Simulation summary

Q: What does r²SCAN give for neutral interstitial H in Mg-Cr-Pd compound MgCrPd6 (No. 123) (32-atom cell, from the pure elements)?
A: The formation energy is -0.2 eV.

Q: What does r2SCAN+rVV10 give for neutral interstitial O in Ba-Ni compound Ba4Ni (No. 43) (30-atom cell, Ni-rich) (remark: doubtful: it includes the strain energy of another functional's geometry)?
A: The formation energy is -4.4 eV.

Q: What does LDA give for neutral interstitial Cu in ordered Hf0.5Zr0.5SnS4 (No. 10) (24-atom cell, from the pure elements) (remark: doubtful: it includes the strain energy of another functional's geometry)?
A: The formation energy is -0.9 eV.

Q: What does HSE06 give for a neutral Ga interstitial in Ba8ZnGa2 (P-1) (33-atom cell, from the pure elements) (remark: doubtful: it includes the strain energy of another functional's geometry)?
A: The formation energy is -0.4 eV.

Q: What does mBEEF give for a neutral Sn monovacancy (site 6 of 6) in ordered Sn0.6Ge0.4 (No. 5) (30-atom cell, Ge-rich) (remark: doubtful: it includes the strain energy of another functional's geometry)?
A: The formation energy is 2.4 eV.

Task: estimate the PBEsol+D3(BJ) result for a neutral Mg vacancy in MgAg2SiS4 (I-42m) (32-atom cell, from the pure elements) (remark: doubtful: it includes the strain energy of another functional's geometry).
Answer: formation energy 4.5 eV

Task: estimate the GGA-PBEsol result for a neutral Si monovacancy (next to 3 Ge and 1 Sn) in ordered Sn0.25Ge0.5625Si0.1875 (No. 1) (32-atom cell, from the pure elements) (remark: doubtful).
Answer: formation energy 1.1 eV

Task: estimate the PET-OMAD-S (machine-learned potential) result for a neutral Ba monovacancy (3-fold site) in Ba-Rh-Au compound Ba8RhAu4 (No. 166) (26-atom cell, from the pure elements).
Answer: formation energy 1.3 eV

Task: estimate the SevenNet-l3i5 (machine-learned potential) result for a neutral N interstitial in Fe9PtPdNi (Amm2) (24-atom cell, from the pure elements).
Answer: formation energy -0.7 eV

Task: estimate the r2SCAN+D3(BJ)-ATM result for a neutral W interstitial in W2S3Se (Pc) (48-atom cell, from the pure elements).
Answer: formation energy 5.1 eV

Task: estimate the r²SCAN result for a neutral Ag-on-Sn antisite defect (site 1 of 2) in Ag-Ga-Sn compound Ag12GaSn3 (No. 123) (32-atom cell, from the pure elements) (remark: doubtful).
Answer: formation energy -0.1 eV

Task: estimate the r²SCAN result for a neutral Co monovacancy in Co-Pt-Al compound CoPt2Al (No. 123) (32-atom cell, from the pure elements) (remark: doubtful: it includes the strain energy of another functional's geometry).
Answer: formation energy 0.4 eV

Q: What does BEEF-vdW give for a neutral Cd monovacancy in CdRaSbF (No. 129) (32-atom cell, from the pure elements) (remark: doubtful: it includes the strain energy of another functional's geometry)?
A: The formation energy is 0.9 eV.

Task: estimate the GGA-PBEsol result for a neutral Mg monovacancy in ordered Cs0.5Rb0.5MgSb (No. 99) (24-atom cell, from the pure elements) (remark: doubtful).
Answer: formation energy 2.5 eV

Task: estimate the HSE06 result for a neutral N interstitial in NbN (P-62m) (36-atom cell, N-rich) (remark: doubtful: it includes the strain energy of another functional's geometry).
Answer: formation energy 1.1 eV

Task: estimate the PET-MAD-S 1.6 (machine-learned potential) result for a neutral N monovacancy (next to 4 Ge) in HfGe5N8 (No. 166) (28-atom cell, from the pure elements).
Answer: formation energy 2.7 eV